Computed values

GaN, iron-boron pair (Fe(Ga)–B(Ga)), charge +1, spin 3, about C1 symmetry, nucleus: Ga with 4 N at 1.93 to 1.94 Å, 4.49 Å from the atom with the most spin by DD-PBE0 on HSE06 geometries (remark: a state with opposed spins is lower; not HSE06's ground state) → quadrupole coupling eQVzz/h of ⁶⁹Ga 12.3 MHz, net spin on the atom (in its Voronoi cell) -0.004 electrons
beta-Ga2O3 (#12), hydrogen-beryllium pair (H(i)–Be(Ga)), charge +1, spin 1/2, on the Ga site with 4 O at a mean 1.84 Å, about C1 symmetry, nucleus: Ga with 4 O at 1.81 to 1.93 Å, 1.93 Å from the atom with the most spin by PBEsol on HSE06 geometries → quadrupole coupling eQVzz/h of ⁶⁹Ga 25.4 MHz, net spin on the atom (in its Voronoi cell) -0.004 electrons